First-principles data

r2SCAN predicts that an O atom (bonded to 1 Ga and 2 Zn; 3.32 Å from the defect) at an O vacancy (charge 0; the missing O was bonded to 2 In and 2 Zn; nearest metals Zn at 1.7 Å, In at 1.7 Å, In at 2.3 Å, Zn at 3.0 Å and Ga at 3.5 Å) in amorphous In-Ga-Zn oxide (In:Ga:Zn = 1:1:2) (remark: such values missed their lab check; a learned potential made the glass; the structure isn't a minimum in HSE06) has an oxygen-17 quadrupolar coupling C_Q of 3.04 MHz and a quadrupolar asymmetry parameter η_Q of 0.62.
rev-vdW-DF2 gives NH3 adlayer on the Co/Si-terminated CoSi(100) surface (supercell area of 1.17 nm²) (remark: not checked against measurements) a mean adsorption energy per adsorbate at 0.9 per nm² (negative values mean binding) of -1.23 eV, a mean adsorption energy per adsorbate at 3.4 per nm² (negative values mean binding) of -1.04 eV and a mean adsorption energy per adsorbate at 5.1 per nm² (negative values mean binding) of -0.93 eV.
r2SCAN+rVV10 predicts that a free-standing ZrO2 slab (parent phase: tetragonal P42/nmc, orientation: (112), cation layers: 8) (orientation given for a 3.6 × 3.6 × 5.2 Å bulk cell, each surface carrying 1 adsorbed H2O per 37 Å²) (remark: not checked against measurements; it may have no barrier to the lower form; only metastable) has an average bond distance in metal layer 1 counting inward from the surface (mean of top and bottom) of 2.089 Å, an average bond distance in metal layer 2 counting inward from the surface (mean of top and bottom) of 2.117 Å, an average bond distance in metal layer 3 counting inward from the surface (mean of top and bottom) of 2.175 Å and an average bond distance in metal layer 4 counting inward from the surface (mean of top and bottom) of 2.149 Å.
scalar-relativistic LDA gives a two-atom system of uncharged Cr and Nb in free space (lowest-energy electronic solution found, head-on encounter, energy as E_CM) (remark: not checked against measurements) a closest-approach distance at 1 eV of 1.445 Å, a closest-approach distance at 3 eV of 1.408 Å, a closest-approach distance at 10 eV of 1.320 Å, a closest-approach distance at 30 eV of 1.183 Å, a closest-approach distance at 100 eV of 0.985 Å and a closest-approach distance at 300 eV of 0.793 Å.
PBEsol gives Ti diffusion in bulk hcp Ru (remark: the same calculation in r2SCAN missed its lab check) an energy penalty for substitutional occupancy by Ti relative to its most stable state there of 0.00 eV and a relative energy of the substitutional Ti–vacancy pair on Ru sites, referenced to the most stable Ti state there of 2.97 eV.
LC-ωPBE-D3(BJ)/SMD//B3LYP-D4 gives Si–N bond scission by N(CH3)4⁺/OH⁻ in water for the Si(NH2)2F-NHSiH3 cluster model of silicon nitride (explicit solvation by 3 extra waters, 1 molar etchant in preassociated form, associative channel) (remark: this method missed its lab check; the change with temperature is unreliable; probably overstates the barrier, as another protonated group would leave first; ωB97M-V's Si-N barriers are far below those from measured etch rates) a log10 of the per-bond transition state theory rate in s⁻¹ at 80 °C with 1 M preformed etchant complex of 4.3.
transition-state theory on HSE06-D3(BJ)//r2SCAN+rVV10 with a ωB97M-V cluster correction predicts that the etch step (*O)3SiCl + HF(g) + HF(g) → (*O)3SiF + HCl(g) + HF(g) (HF replacing Cl, with a second HF as the proton's relay) on Cl/α-cristobalite SiO2(101) at a coverage of 4.9 nm⁻² (cell area 1.63 nm²) (remark: r2SCAN+rVV10 missed its lab check on barriers) has a log base 10 of the per-second reaction rate constant of the adsorbed species at 25 °C of -7.9, a log base 10 of the per-second reaction rate constant of the adsorbed species at 250 °C of 0.2 and a log base 10 of the per-second reaction rate constant of the adsorbed species at 600 °C of 4.3.
B2GP-PLYP-D3(BJ)//ωB97X-D3(BJ) gives electron-impact ion-pair formation from gas-phase Ir(CO)3(NO) producing Ir(CO)3⁻ and NO⁺ (remark: not checked against measurements) a thermodynamic threshold energy at 0 K of 9.07 eV.
HSE06 predicts that polar orthorhombic (Pca21) HfO2 with In on 6.25% of the cation sites and compensating vacancies on 1.56% of the O sites (mechanically free, single Hf30In2O63 SQS, monodomain, long axis as 1, polarization as 3, sign of P taken from the fluorite reference) (remark: not checked against measurements) has a stiffness coefficient C44 of 92 GPa, a stiffness coefficient C55 of 82 GPa and a stiffness coefficient C66 of 120 GPa.
LAK on r2SCAN geometries gives an O atom (bonded to 3 Ga; 3.86 Å from the defect) at interstitial H (charge +1; as a hydroxyl; nearest metals Ga at 2.4 Å, Zn at 2.5 Å, Zn at 2.5 Å, Ga at 2.7 Å and Ga at 2.8 Å) in amorphous ternary oxide containing gallium and zinc in a mole ratio of 2 to 1 (remark: such values missed their lab check; a learned potential made the glass) an oxygen-17 quadrupolar coupling C_Q of 5.03 MHz.
a collision-limit estimate on CCSD(T)//PBE0-D3(BJ) predicts that the gas-phase reaction Ge(NMe2) → Ge + NMe2 (remark: not checked against measurements) has an upper-bound log10 k(p→∞) at 200 °C, with k in s⁻¹ of -17.4, an upper-bound log10 k(p→∞) at 300 °C, with k in s⁻¹ of -11.5 and an upper-bound log10 k(p→∞) at 400 °C, with k in s⁻¹ of -7.3.
HISS + transition-state theory with a kT/h prefactor gives a regular Si-N bond near the interface of nitrided SiO2 on 4H-SiC(11-20) (0.8 Å into the 4H-SiC from interface 1, total charge 0, reaction: among the atoms of Si-N + HF, a step that breaks F-H and forms Si-F and N-H) (remark: one path at one site in one model; a more direct path may be much lower; not checked against measurements) a lg(k_f/s⁻¹), ZPE-corrected, at 125 °C of -6.3, a lg(k_f/s⁻¹), ZPE-corrected, at 400 °C of 1.8, a log10 of the reverse-reaction rate per second with zero-point vibrational energy correction, 125 °C of -0.4 and a log10 of the reverse-reaction rate per second with zero-point vibrational energy correction, 400 °C of 5.3.
RPBE + dilute-defect thermodynamics predicts that Si on Rh's site in Rh2Si (Pnma) (the 4c Rh site whose nearest neighbor is Si at 2.39 Å) (remark: not checked against measurements) has an effective defect formation energy in the stoichiometric compound at low temperature of 2.56 eV.
TASK predicts that a Si dangling bond (backed by three N) with added Cl near the interface of SiO2 on Si3N4 (6.8 Å into the amorphous Si3N4 from interface 1) (remark: one site in one model; a metastable level in HSE06; the glass itself may hold the carrier; a lower structure may be missing; the passivant doesn't stay bonded at the defect; the defect moves or rebonds away from this site; the same calculation in HSE06 missed its lab check) has an E_t − E_v (+2/+1), a-Si3N4 of 0.21 eV.
HSE06 on r2SCAN geometries predicts that an In atom (bonded to 6 O; to 5 O without the defect; 2.99 Å from the defect) at interstitial H (charge -1; as H on metal; nearest metals Ga at 1.8 Å, In at 2.1 Å, Zn at 2.6 Å, Zn at 2.7 Å and In at 3.0 Å) in amorphous In-Ga-Zn oxide (In:Ga:Zn = 2:1:1) (remark: such values missed their lab check, which had only other elements; a learned potential made the glass; usually not the lowest form at this charge) has a C_Q(¹¹⁵In) of 255 MHz.
ωB97M(2)//PBE0-D3(BJ) predicts that the gas-phase reaction InCl2(OtBu) → InCl2 + OtBu (remark: not checked against measurements) has an enthalpy of bond dissociation at 298 K of 305.0 kJ/mol.